Task: estimate the DFT (PBEsol) result for Na2LiRhH6 (space group #164).
Answer: average ε∞ 3.275, static refractive index n(0) averaged over directions 1.810 and birefringence Δn (ne − no) 0.019

Task: estimate the DFT (PBEsol) result for Rb2ZrCl2Br4 (space group #12) (-1% uniaxial strain along [010]).
Answer: average ε∞ 3.520 and static refractive index n(0) averaged over directions 1.876